Calculated properties

crystal, symmetry, case, theory, density of states within about 0.4 eV of the Fermi level [states/eV per atom]
trigonal tantalum disilicide, P3_112, "Mn-on-Ta substitution, substituted fraction x = 1/9", r2SCAN, 0.286